At the TASK on r2SCAN geometries level, MgZnO2 (Pmc21) with Nb on 3.12% of the Mg sites (6.6×10²⁰ cm⁻³) (ordered alloy, periodic array of neutral dopants, at the undoped r2SCAN lattice, no spin-orbit coupling) (remark: not checked against measurements) shows a majority-channel Nb d-level centroid in the conduction band, E − E_VBM of 5.54 eV, an Ed,min − EV for the majority-spin Nb d level in the conduction band of 5.30 eV, an upper edge of the majority-spin Nb d band in the conduction band, above the VBM of 6.15 eV, a majority-channel occupation of the conduction-band Nb d level of 0.0 % and a localization on Nb of the majority-spin Nb d level in the CB of 60 %.